Calculated properties

pseudomorphically strained Cu thin film on face-centered cubic Co(110) | DFT-PBEsol (remark: the same calculation in r2SCAN+rVV10 missed its lab check on wetting; the program warned about an electronic state) | energy cost per atom of placing the first monolayer in the second layer, with the substrate's top layer above it: 0.66 eV
pseudomorphic V on fcc Co(111) | RPBE (remark: the same calculation in r2SCAN+rVV10 missed its lab check on wetting; a layer relaxed to another structure in this method) | energy cost per atom of placing the first monolayer in the second layer, with the substrate's top layer above it: -0.31 eV